First-principles data

chalcopyrite-type zinc silicon phosphide, +2% biaxial strain in the (100) plane / DD-r2SCANH / computed energy band gap 1.96 eV [expt.: unstrained ZnSiP2 (I-42d): band gap = 2.08 eV (300 K, pseudodirect, reflectance spectra)]
orthorhombic La₂Ir₂Ni (#71) / PBEsol / DOS within ~0.2 eV of E_F 0.511 states/eV per atom / polycrystalline shear modulus in the Voigt-Reuss-Hill approximation 26.58 GPa / Hill-averaged Young's modulus 74.44 GPa / orientationally averaged unscreened plasma frequency 3.091 eV / product of resistivity and electron mean free path, averaged over directions 22.66 10⁻¹⁶ Ω m² / Poisson's ratio (Voigt–Reuss–Hill average) 0.400
MgScTa (P3m1) / PBEsol / Θ_D (elastic) 290.8 K
tetragonal Cu₂SiO₄ (#122), +1.6% biaxial strain in the (001) plane, other dimensions held / WC / DOS within ~0.4 eV of E_F 0.896 states/eV per atom / DOS spin polarization near E_F -21.14 % / maximum local spin moment 0.290 μ_B